crystal	case	theory	remark	E_des(etch product) [eV]
(-111) surface of β-ZrF₄	reaction Zr(TMEDA)* + 4 F* → Zr vacancy + ZrF4(TMEDA)(g) (TMEDA = tetramethylethylenediamine) at a top Zr atom (originally bonded to 6 F), 1.80 nm² surface cell	ωB97M-V//r2SCAN+rVV10	not checked against measurements	2.49
fluorinated α-Al₂O₃ (0001) surface with an F coverage of 15.3 nm⁻²	reaction Al(dmae)* + 2 F* → Al vacancy + AlF2(dmae)(g) (dmae = 2-dimethylaminoethoxide) at a top Al atom (originally bonded to 3 O and 3 F), 1.37 nm² surface cell	HSE06-D3(BJ)//r2SCAN+rVV10	not checked against measurements	3.75
fluorinated β-Ga₂O₃(010), θ(F) = 11.6 nm⁻²	reaction Ga(NMe3)* + 3 F* → Ga vacancy + GaF3(NMe3)(g) at a top Ga atom (originally bonded to 3 F and 2 O), 1.37 nm² surface cell	r2SCAN+rVV10	not checked against measurements; the surface is metastable, as it has a lower form	4.86
MgCl₂(10-14) surface	reaction Mg(THF)* + 2 Cl* → Mg vacancy + MgCl2(THF)(g) at a top Mg atom (originally bonded to 5 Cl), 1.56 nm² surface cell	r2SCAN+rVV10	not checked against measurements	3.21
clean wurtzite ZnO(10-10) surface	reaction ZnCl2(py)* + 2 H* (on O) → Zn vacancy holding 2 H + ZnCl2(py)(g) (py = pyridine) at a top Zn atom (originally bonded to 3 O), 1.34 nm² surface cell	ωB97M-V//r2SCAN+rVV10	not checked against measurements; a state may be metastable	3.22
AgCl(100) surface	reaction Ag* + Cl* → Ag vacancy + AgCl(g) at a top Ag atom (originally bonded to 4 Cl), 1.81 nm² surface cell	RPBE//r2SCAN+rVV10	not checked against measurements; the whole slab distorted, so it may not be the real surface	0.99
HfF₄(100) + 1 HfF₄ unit	reaction Hf(Me2amd)* + 3 F* → HfF3(Me2amd)(g) (Me2amd = N,N'-dimethylacetamidinate) at the added Hf atom (originally bonded to 6 F), 1.52 nm² surface cell	RPBE//r2SCAN+rVV10	not checked against measurements	0.10
CoCl2(10-14)	reaction Co(NMe2)* + Cl* → Co vacancy + CoCl(NMe2)(g) at a top Co atom (originally bonded to 5 Cl), 1.49 nm² cell	RPBE//r2SCAN+rVV10	not checked against measurements	0.77
amorphous GaF3	reaction Ga(hfac)* + 2 F* → Ga vacancy + GaF2(hfac)(g) at a top Ga atom (originally bonded to 5 F), 1.39 nm² cell	rev-vdW-DF2//r2SCAN+rVV10	not checked against measurements; one site of one small amorphous model	2.33
fluorinated In₂O₃(111) surface of the bixbyite phase at a F coverage of 3.4 nm⁻²	reaction In(HCOO)* + 2 F* → In vacancy + InF2(HCOO)(g) at a top In atom (originally bonded to 3 O and 3 F), 1.78 nm² surface cell	HSE06-D3(BJ)//r2SCAN+rVV10	not checked against measurements; a state may be metastable	5.67
ScF₃(100) surface at a six-coordinate site	reaction ScI2* + F* → Sc vacancy + ScFI2(g) at a top Sc atom (originally bonded to 6 F), 1.62 nm² surface cell	HSE06-D3(BJ)//r2SCAN+rVV10	not checked against measurements; includes a rearrangement of the surface; the vacancy's form may be peculiar to r2SCAN+rVV10	5.36
a-AlOF	reaction Al(py)* + 3 F* → Al vacancy + AlF3(py)(g) (py = pyridine) at a top Al atom (originally bonded to 4 F and 2 O), rebuilt surface structure, A_cell = 1.39 nm²	r2SCAN+rVV10	not checked against measurements; a state may be metastable; one site of one small amorphous model	5.06